Calculated properties

At the HSE06 level, the (100) surface of Zn$_3$Pt [I4/mmm, no. 139] (7.6 Å thick film) shows a calculated energy gap of 0.0 eV. According to mBJ, SnCdAg$_2$S$_3$Se [Cm, no. 8] has an onset of the high-absorption region (α ≥ 10/μm) of 2.522 eV, an optical reflectivity at a wavelength of 589 nm of 19.77 %, an index of refraction at 589 nm of 2.570, a k at 589 nm of 0.261, an index of refraction at 193 nm of 2.346 and a k at 193 nm of 1.290.